First-principles data

## Hg2ScTaO6 (R-3)
r2SCAN+rVV10 results
heat of formation: -2.25 eV atom⁻¹

## Ba2Pt (R-3m)
DFT (PBE) results
heat of formation: -0.67 eV atom⁻¹

## Li2Ba2Ge3 (Cmcm)
DFT (PBE) results
heat of formation: -0.49 eV atom⁻¹

## CsNi2Cu2Se2 (Cmmm)
DFT (PBE) results
heat of formation: -0.35 eV atom⁻¹

## NaTaMoO6 (Ima2)
r2SCAN+U results
heat of formation: -2.48 eV atom⁻¹

## Sr2PCl (I41/amd)
r2SCAN+rVV10 results
heat of formation: -1.99 eV atom⁻¹

## Rb2CdBr6 (P2_1/c)
r2SCAN+rVV10 results
heat of formation: -1.25 eV atom⁻¹

## YMn2Si2 (I4/mmm)
r2SCAN meta-GGA results
heat of formation: -0.63 eV atom⁻¹